HSE06 run on Y2(SO4)3 (space group R-3c), (10-14) surface, ending in YO2 over O, from the bulk band edges finished: ionization potential = 8.51 eV
HSE06 run on Cu2Al2TeSe3 (space group C2), (001) surface, ending in Se over Al, from the bulk band edges finished: ionization potential = 6.00 eV